Simulation summary

* Cu(111) with adsorbed TiF4 and no other surface species or termination layer, molecular adsorption, coverage 1.14 nm⁻²: r2SCAN+rVV10 shortest Ti-Cu bond length between adsorbate and surface 3.58 Å, largest adsorption-induced change in Ti-F bond length 0.011 Å